First-principles data

1. CsReCl6 in R-3m: MACE-MPA-0 (machine-learned potential) (remark: without LO-TO splitting) top zone-centre optical mode 347 cm-1
2. YFe2C2 in I4/mmm, tetragonal, at the lattice parameters of LaFe2C2: DFT-HSE06 calculated band gap Eg 0.00 eV
3. CO2 in Pnma, at 2 GPa: DD-RSH-CAM calculated band gap Eg 12.09 eV
4. Zr4Mo2C3 in P3m1, trigonal: DFT-PBEsol density of electronic states g(E) within roughly 0.2 eV on either side of the Fermi level 0.990 states/eV per atom
5. MgAgP in P4/nmm: DFT-r2SCAN cell volume per atom 17.7 Å^3/atom
6. HfNiSi3 in P2/m, monoclinic, biaxially strained by -1.6% in the (100) plane: DFT-r2SCAN cell volume per atom 14.4 Å^3/atom
7. Pb2NiO3F in P4/nmm, tetragonal: DFT-PBEsol largest atomic spin magnetic moment 0.116 μB
8. ordered In0.8Al0.2P0.6Sb0.4 in Imm2, orthorhombic: MS0 (remark: doubtful: it includes the strain energy of another functional's geometry) heat of formation -0.21 eV per atom
9. Pt3Hg5 in Cmmm: DFT (LDA) density of electronic states g(E) within roughly 0.2 eV on either side of the Fermi level 0.294 states/eV per atom
10. Co2Pd3Fe in Pmm2, -0.5% uniaxial strain along [001]: DFT-r2SCAN magnetic moment per atom 1.34 μB/atom
11. InTaO4 in Cmcm, orthorhombic, biaxially strained by -0.8% in the (001) plane: M06-SX calculated band gap Eg 5.12 eV
12. LiLa2TaO6 in P21/c, monoclinic, at 6 GPa: MACE-MPA-0 (machine-learned potential) cell volume per atom 12.6 Å^3/atom
13. Cu2HgSiSeTe3 in P1, triclinic: DFT-r2SCAN calculated band gap Eg 0.48 eV
14. Sr2Rh4NiSb3 in P-4m2, tetragonal: DFT-PBEsol cell volume per atom 20.3 Å^3/atom
15. Re2VS4Te2 in P3m1, trigonal: PBEsol+DMFT largest lasting magnetic moment of any d shell in the paramagnetic regime 0.794 μB, largest unscreened (instantaneous) d-shell local moment 2.036 μB, mass enhancement m*/m 1.322
16. C2Si3 in Imma, orthorhombic, at 1.5 GPa: DFT-HSE06 calculated band gap Eg 0.00 eV